First-principles data

Q: What does r2SCAN+rVV10 give for K8P2S (Immm)?
A: The electron density of states mass is 0.25 m_e, the effective density of conduction states at 300 K is 3.2e+18 per cm³, the distance to the next conduction band is 1.04 eV, the hole mass is 4.5 m_e, the hole density of states mass is 6.1 m_e and the effective density of valence states at 300 K is 3.8e+20 per cm³.

Task: estimate the r2SCAN+rVV10 result for C15H23AlSi (P-1).
Answer: electron density of states mass 4.6 m_e, effective density of conduction states at 300 K 2.5e+20 per cm³, distance to the next conduction band 0.23 eV, hole mass 4.3 m_e, hole density of states mass 5.1 m_e and effective density of valence states at 300 K 2.9e+20 per cm³

Task: estimate the r2SCAN result for Ti2RhIrSb2 (titanium rhodium iridium antimonide) (Pm).
Answer: electron density of states mass 1.5 m_e, effective density of conduction states at 300 K 4.7e+19 per cm³, distance to the next conduction band 0.00 eV, hole mass 0.98 m_e, hole density of states mass 3.1 m_e and effective density of valence states at 300 K 1.4e+20 per cm³

Q: What does r2SCAN give for EuP6N12H4 (Fmm2)?
A: The electron density of states mass is 0.63 m_e, the effective density of conduction states at 300 K is 1.3e+19 per cm³, the distance to the next conduction band of its spin is 0.22 eV, the distance to the conduction bottom of the other spin is 0.04 eV and the distance to the next valence band of its spin is 0.00 eV.

Task: estimate the r2SCAN+rVV10 result for Ca2SnSe3 (calcium tin selenide) (P-3m1).
Answer: electron density of states mass 0.32 m_e, effective density of conduction states at 300 K 4.6e+18 per cm³, distance to the next conduction band 0.98 eV, hole mass 0.45 m_e, hole density of states mass 0.45 m_e and effective density of valence states at 300 K 7.5e+18 per cm³

Task: estimate the r2SCAN+U result for LaMgFe2O6 (lanthanum magnesium iron oxide) (P1).
Answer: electron density of states mass 1.6 m_e, effective density of conduction states at 300 K 5.1e+19 per cm³, distance to the next conduction band of its spin 0.10 eV, distance to the conduction bottom of the other spin 0.87 eV, hole mass 0.75 m_e and hole density of states mass 1.3 m_e

Q: What does r2SCAN give for BaCu2S2 (barium copper sulfide) (P-3m1)?
A: The electron density of states mass is 1.3 m_e, the effective density of conduction states at 300 K is 3.9e+19 per cm³, the distance to the next conduction band is 0.94 eV, the hole mass is 0.79 m_e, the hole density of states mass is 1.5 m_e and the effective density of valence states at 300 K is 4.5e+19 per cm³.

Task: estimate the r2SCAN+U result for Bi2NiMnO6 (bismuth nickel manganese oxide) (C2/c).
Answer: electron density of states mass 0.66 m_e, effective density of conduction states at 300 K 1.4e+19 per cm³, distance to the next conduction band of its spin 0.55 eV, distance to the conduction bottom of the other spin 1.20 eV, hole mass 2.2 m_e and hole density of states mass 2.6 m_e

Q: What does r2SCAN give for NbNaO2F2 (P2_1/c)?
A: The electron density of states mass is 8.4 m_e, the effective density of conduction states at 300 K is 6.2e+20 per cm³, the distance to the next conduction band is 0.00 eV, the hole mass is 7.0 m_e, the hole density of states mass is 14 m_e and the effective density of valence states at 300 K is 1.4e+21 per cm³.

Task: estimate the r2SCAN+rVV10 result for K2ZrI6 (potassium zirconium iodide) (R-3).
Answer: electron density of states mass 6.0 m_e, effective density of conduction states at 300 K 3.7e+20 per cm³, distance to the next conduction band 0.00 eV, hole mass 0.98 m_e, hole density of states mass 1.1 m_e and effective density of valence states at 300 K 2.9e+19 per cm³

Task: estimate the r2SCAN+rVV10 result for InSiTe (R-3m).
Answer: electron density of states mass 0.36 m_e, effective density of conduction states at 300 K 5.5e+18 per cm³, distance to the next conduction band 1.10 eV, hole mass 0.28 m_e, hole density of states mass 0.52 m_e and effective density of valence states at 300 K 9.4e+18 per cm³

Q: What does r2SCAN+rVV10 give for Tl4Y3US8 (R-3m)?
A: The electron density of states mass is 1.2 m_e, the effective density of conduction states at 300 K is 3.3e+19 per cm³, the distance to the next conduction band of its spin is 0.06 eV, the hole mass is 2.8 m_e, the hole density of states mass is 2.9 m_e and the effective density of valence states at 300 K is 1.3e+20 per cm³.

Q: What does r2SCAN give for Rb2NpF8 (rubidium neptunium fluoride) (I4/mmm)?
A: The electron density of states mass is 30 m_e, the effective density of conduction states at 300 K is 4e+21 per cm³, the distance to the next conduction band of its spin is 0.00 eV, the distance to the conduction bottom of the other spin is 0.76 eV, the hole density of states mass is 18 m_e and the effective density of valence states at 300 K is 1.9e+21 per cm³.

Task: estimate the r2SCAN+rVV10 result for Cs3KTl2Br6 (cesium potassium thallium bromide) (C2/m).
Answer: electron density of states mass 0.62 m_e, effective density of conduction states at 300 K 1.2e+19 per cm³, distance to the next conduction band 1.07 eV, hole mass 3.7 m_e, hole density of states mass 5.5 m_e and effective density of valence states at 300 K 3.2e+20 per cm³

Task: estimate the r2SCAN+rVV10 result for C13H19ClO3 (P-1).
Answer: electron density of states mass 17 m_e, effective density of conduction states at 300 K 1.8e+21 per cm³, distance to the next conduction band 0.00 eV, hole mass 40 m_e, hole density of states mass 19 m_e and effective density of valence states at 300 K 2e+21 per cm³

Task: estimate the r2SCAN result for tremolite Ca2Mg5Si8O24H2.
Answer: electron density of states mass 0.49 m_e, effective density of conduction states at 300 K 8.6e+18 per cm³, distance to the next conduction band 1.44 eV, hole mass 5.0 m_e, hole density of states mass 7.3 m_e and effective density of valence states at 300 K 5e+20 per cm³

Q: What does r2SCAN+rVV10 give for BeRb2Po2 (Ibam)?
A: The electron density of states mass is 0.18 m_e, the effective density of conduction states at 300 K is 1.9e+18 per cm³, the distance to the next conduction band is 0.99 eV, the hole mass is 1.5 m_e, the hole density of states mass is 1.9 m_e and the effective density of valence states at 300 K is 6.7e+19 per cm³.

Task: estimate the r2SCAN result for Pb2MgWO6 (Fm-3m).
Answer: electron density of states mass 2.7 m_e, effective density of conduction states at 300 K 1.1e+20 per cm³, distance to the next conduction band 0.00 eV, hole mass 0.53 m_e, hole density of states mass 1.2 m_e and effective density of valence states at 300 K 3.3e+19 per cm³

Q: What does r2SCAN give for ZnCa3Ge5O14 (P321)?
A: The electron density of states mass is 0.40 m_e, the effective density of conduction states at 300 K is 6.3e+18 per cm³, the distance to the next conduction band is 2.31 eV, the hole mass is 5.7 m_e, the hole density of states mass is 14 m_e and the effective density of valence states at 300 K is 1.3e+21 per cm³.

Task: estimate the r2SCAN result for YbAlO3 (ytterbium aluminum oxide) (Pnma).
Answer: electron density of states mass 14 m_e, effective density of conduction states at 300 K 1.3e+21 per cm³, distance to the next conduction band of its spin 0.00 eV, hole mass 8.1 m_e, hole density of states mass 7.5 m_e and effective density of valence states at 300 K 5.2e+20 per cm³

Q: What does r2SCAN+U+rVV10 give for NiCl2·4H2O (P21/c)?
A: The electron density of states mass is 28 m_e, the effective density of conduction states at 300 K is 3.7e+21 per cm³, the distance to the next conduction band of its spin is 0.00 eV, the hole mass is 36 m_e, the hole density of states mass is 17 m_e and the effective density of valence states at 300 K is 1.8e+21 per cm³.

Task: estimate the r2SCAN result for Ba2BiScO6 (barium bismuth scandium oxide) (Fm-3m).
Answer: electron density of states mass 1.1 m_e, effective density of conduction states at 300 K 3.1e+19 per cm³, distance to the next conduction band 2.93 eV, hole mass 2.0 m_e, hole density of states mass 6.8 m_e and effective density of valence states at 300 K 4.4e+20 per cm³

Task: estimate the r2SCAN+rVV10 result for Ag2LiAsBr6 (R3).
Answer: electron density of states mass 1.8 m_e, effective density of conduction states at 300 K 6.1e+19 per cm³, distance to the next conduction band 0.23 eV, hole mass 1.2 m_e, hole density of states mass 3.7 m_e and effective density of valence states at 300 K 1.8e+20 per cm³

Q: What does r2SCAN+rVV10 give for C15H14FNO2 (C2)?
A: The electron density of states mass is 3.6 m_e, the effective density of conduction states at 300 K is 1.7e+20 per cm³, the distance to the next conduction band is 0.01 eV, the hole mass is 7.7 m_e, the hole density of states mass is 8.3 m_e and the effective density of valence states at 300 K is 6e+20 per cm³.